Task: estimate the RPBE result for tetragonal Lu₂Au₂In (space group P4/mbm) (remark: not checked against measurements; the phonons aren't converged; the lattice has imaginary phonons at 295 K in one or more functionals).
Answer: (ρ₀λ)_a, constant mean free path 24.0 ×10⁻¹⁶ Ω m², c-axis ρ₀λ figure of merit in the constant-mean-free-path approximation 9.35 ×10⁻¹⁶ Ω m² and orientation-averaged ρ₀λ figure of merit in the constant-mean-free-path approximation 15.8 ×10⁻¹⁶ Ω m²